formula	symmetry	system	theory	ω at 50% κ_ph accumulation [cm^-1]	ω at 90% κ_ph accumulation [cm^-1]
Al2(HPO3)3 (aluminum phosphite)	No. 176	at T = 300 K	r2SCAN	63	175